DFT results

With GGA-PBEsol, we obtain for tetragonal Fe4Co2PdNi intermetallic [P4mm] a volume of 11.5 Å³/atom.
Calculations on monoclinic C4GeSn5 [Cm] with MACE-MPA-0 (machine-learned potential) yield a volume of 18.0 Å³/atom.
With HSE, we obtain for trigonal barium magnesium tantalum sulfide (Ba3MgTa2S9) [P-3m1] a volume of 23.6 Å³/atom.
With PET-OMAD-S (machine-learned potential), we obtain for Ta3W3Ti2 [Immm] (at 12 GPa) a volume of 15.5 Å³/atom.